Calculated properties

thermal ALD of TiSi2 on Si/Ti-terminated C54-TiSi2(131) (axes a < b < c) from Ti(N(CH3)2)3Cp, then SiH4, doses: 10 Pa for 2 s then 100 Pa for 10 s, with 5 s purges / a mean-field microkinetic model on optB88-vdW//rev-vdW-DF2 (worse than guessing on published processes) (remark: this model missed its lab check; the precursor already loosens a ligand as it lands; the model has no sink for the precursor's carbon, so any that stays limits growth; saturation is unsure, as dense layers rebuild the surface; no growth of TiSi2, with solid SiC favoured; that may be false, as this functional puts deposition too far uphill) / net Si growth per cycle (100 °C): 0.00 atoms/nm² / net Ti growth per cycle (100 °C): 0.00 atoms/nm² / net Si growth per cycle (200 °C): 0.00 atoms/nm² / net Ti growth per cycle (200 °C): 0.00 atoms/nm² / net Si growth per cycle (300 °C): 0.00 atoms/nm² / net Ti growth per cycle (300 °C): 0.00 atoms/nm²